Calculated properties

HfWMo2Te8 [C2, No. 5] by HSE12s -> calculated VBM–CBM gap 0.00 eV
Sr2YSbO6 [C2/m, No. 12], lattice fixed to that of Sr2ScSbO6 by DFT (r2SCAN) -> calculated VBM–CBM gap 5.37 eV
Ir3Mg [Cmmm, No. 65] by DFT (PBEsol) -> calculated VBM–CBM gap 0.00 eV
TiNbZn2 [P4/mmm, No. 123], -2% [100] uniaxial strain by DFT (r2SCAN) -> calculated VBM–CBM gap 0.00 eV